DFT results

Compound	Symmetry	System	observed	Method	Remark	Result
rhombohedral AgLuS₂	R-3m, rhombohedral	-	-	WC	-	volume 19.8 Å³ per atom
hexagonal LiNaS	P6₃/mmc, hexagonal	-	-	PBE	doubtful	hole mass (harmonic mean over directions) 0.778 m_e
rhombohedral ordered Ga₀.₆Al₀.₄Sb	R3m, rhombohedral	biaxial ε_∥ = +3%, (0001) plane	Ga0.6Al0.4Sb (alloy, F-43m): band gap = 1.16 eV (300 K, cast ingot, p-type 8.6e17 to 2.8e18 cm-3, optical)	PBE	-	calculated band gap 0.00 eV
orthorhombic CN₂Ta₃	Amm2, orthorhombic	-	-	revPBE	-	calculated band gap 0.00 eV
rhombohedral ordered Sc₀.₈In₀.₂N	R-3m, rhombohedral	-	-	PBEsol	-	volume 11.5 Å³ per atom
tetragonal Ba₂O₆SnZr	P4/mmm, tetragonal	-	-	SevenNet-l3i5 (machine-learned potential)	-	volume 15.0 Å³ per atom
tetragonal Cd₇S₅Se₂	I-4m2, tetragonal	+3.38% shear, axes [001] and [110]	-	PET-OMAD-S (machine-learned potential)	-	energy relative to the unstrained cell 2.127 meV/atom; shear stress 0.791 GPa
Cd3SO6	P21/m	-	-	rev-vdW-DF2	-	density 5.851 g/cm³; mean distance to the nearest neighbour 1.875 Å; lattice constant a 6.421 Å; lattice constant b 5.866 Å; lattice constant c 7.169 Å; β of the conventional cell 102.0 °